methylated a-SiO2 slab modeling SiOCH, bearing 2.8 Si-CH3 groups and 1.4 OH groups per nm², tricarbonyl(trimethylenemethane)ruthenium adsorbed on a full inhibitor layer of pivalic acid (bound by tBuCOOH + OH* → C5H9O2* + H2O; 0.7 per nm²), at a gas pressure of 10 Pa, in a 1.45 nm² simulation cell by transition-state theory on rev-vdW-DF2//r²SCAN+rVV10 (remark: not checked against measurements; one patch of a glass that a learned potential made; the slab may have a lower form; with estimated vibrations) → log10 of the equilibrium fractional coverage by the intact molecule, ignoring reactions (250 °C) -9.7
non-crystalline Al2O3 with 7.2 surface OH groups per square nanometer, H2 adsorbed on a full inhibitor layer of iodoethane (bound by EtI + H* → C2H5* + HI; 4.5 per nm²), at a gas pressure of 10 Pa, in a 1.11 nm² simulation cell by transition-state theory on HSE06-D3(BJ)//r²SCAN+rVV10 (remark: r2SCAN+rVV10 missed its lab check on layers' densities and losses; one patch of a glass that a learned potential made; the slab has a lower form) → log10 of the equilibrium fractional coverage by the intact molecule, ignoring reactions (250 °C) -7.6
clean (110) facet of Mo, bis(ethylbenzene)molybdenum adsorbed on a full inhibitor layer of butanethiol (bound by BuSH → C4H9S* + ½ H2; 5.9 per nm²), less one molecule per cell,, at a gas pressure of 10 Pa, in a 1.54 nm² simulation cell by transition-state theory on rev-vdW-DF2//r²SCAN+rVV10 (remark: not checked against measurements; a structure isn't fully relaxed; with estimated vibrations) → log10 of the equilibrium fractional coverage by the intact molecule, ignoring reactions (250 °C) -10.1
clean TiN(100), H2O adsorbed on a full inhibitor layer of aniline (bound by aniline → C6H6N* + ½ H2; 4.5 per nm²), at a gas pressure of 10 Pa, in a 1.78 nm² simulation cell by transition-state theory on r²SCAN+rVV10 (remark: this method missed its lab check on layers' densities and losses) → log10 of the equilibrium fractional coverage by the intact molecule, ignoring reactions (250 °C) -0.6
clean (100) facet of Cu, HfCl4 adsorbed on a full inhibitor layer of (dimethylamino)trimethylsilane (bound by SiMe3(NMe2) → SiC5H14N* + ½ H2; 2.0 per nm²), less one molecule per cell,, at a gas pressure of 10 Pa, in a 1.01 nm² simulation cell by transition-state theory on rev-vdW-DF2//r²SCAN+rVV10 (remark: not checked against measurements; with estimated vibrations) → log10 of the equilibrium fractional coverage by the intact molecule, ignoring reactions (250 °C) -0.6
hydroxylated monoclinic ZrO2(-111), with 4.5 bridging OH per nm², H2 adsorbed on a full inhibitor layer of butylphosphonic acid (bound by BuPO3H2 + OH* → PC4H10O3* + H2O; 4.5 per nm²), 1.33 nm² cell, gas at 10 Pa by transition-state theory on ωB97M-V//r²SCAN+rVV10 (remark: r2SCAN+rVV10 missed its lab check on layers' densities and losses; the reference surface relaxed to a lower form) → log10 of the equilibrium fractional coverage by the intact molecule, ignoring reactions (250 °C) -6.5
non-crystalline HfO2 with 6.7 surface OH groups per square nanometer, (cyclopentadienyl)tris(dimethylamido)hafnium adsorbed on a full inhibitor layer of butanethiol (bound by BuSH + OH* → C4H9S* + H2O; 3.3 per nm²), at a gas pressure of 10 Pa, in a 1.19 nm² simulation cell by transition-state theory on ωB97M-V//r²SCAN+rVV10 (remark: not checked against measurements; one patch of a glass that a learned potential made; with estimated vibrations) → log10 of the equilibrium fractional coverage by the intact molecule, ignoring reactions (250 °C) -6.4
amorphous Si3N4 with 4.3 NH2 and 4.3 NH per nm², tris(acetylacetonato)ruthenium adsorbed on a full inhibitor layer of acetic acid (bound by AcOH + NH2* → C2H3O2* + NH3; 4.3 per nm²), less one molecule per cell,, 1.16 nm² cell, gas at 10 Pa by transition-state theory on rev-vdW-DF2//r²SCAN+rVV10 (remark: not checked against measurements; one patch of a glass that a learned potential made; the slab has a lower form; with estimated vibrations) → log10 of the equilibrium fractional coverage by the intact molecule, ignoring reactions (250 °C) -6.1
clean (0001) facet of Ru, tetrakis(dimethylamido)titanium adsorbed on a full inhibitor layer of bis(dimethylamino)dimethylsilane (bound by SiMe2(NMe2)2 → SiC6H17N2* + ½ H2; 1.9 per nm²), at a gas pressure of 10 Pa, in a 1.57 nm² simulation cell by transition-state theory on r²SCAN+rVV10 (remark: not checked against measurements; with estimated vibrations) → log10 of the equilibrium fractional coverage by the intact molecule, ignoring reactions (250 °C) -9.1
clean (110) facet of W, tetrakis(ethylmethylamido)hafnium adsorbed on a full inhibitor layer of (dimethylamino)trimethylsilane (bound by SiMe3(NMe2) → SiC5H14N* + ½ H2; 2.0 per nm²), less one molecule per cell,, at a gas pressure of 10 Pa, in a 1.48 nm² simulation cell by transition-state theory on optB88-vdW//r²SCAN+rVV10 (remark: not checked against measurements; with estimated vibrations) → log10 of the equilibrium fractional coverage by the intact molecule, ignoring reactions (250 °C) -1.0
amorphous MoO3 with 4.1 OH/nm² (model of the native oxide on Mo), HfCl4 adsorbed on a full inhibitor layer of (dimethylamino)trimethylsilane (bound by SiMe3(NMe2) + H* → SiC3H9* + C2H7N; 2.7 per nm²), at a gas pressure of 10 Pa, in a 1.46 nm² simulation cell by transition-state theory on HSE06-D3(BJ)//r²SCAN+rVV10 (remark: not checked against measurements; one patch of a glass that a learned potential made; with estimated vibrations) → log10 of the equilibrium fractional coverage by the intact molecule, ignoring reactions (250 °C) -4.6
Cu2O(100) with bridging OH at an areal density of 5.6/nm², standing in for copper's native oxide, MoCl5 adsorbed on a full inhibitor layer of (dimethylamino)trimethylsilane (bound by SiMe3(NMe2) + H* → SiC3H9* + C2H7N; 2.8 per nm²), less one molecule per cell,, at a gas pressure of 10 Pa, in a 1.43 nm² simulation cell by transition-state theory on rev-vdW-DF2//r²SCAN+rVV10 (remark: not checked against measurements; with estimated vibrations) → log10 of the equilibrium fractional coverage by the intact molecule, ignoring reactions (400 °C) -1.3